DFT results

At the PET-MAD, by classical dynamics level, the cesium silver sulfide CsAg<sub>3</sub>S<sub>2</sub> (C2/m) (element: Ag, temperature: 600, vacancies: 0) shows an activation energy of Ag's diffusion in the perfect crystal, in dynamics under a universal potential of 0.62 eV.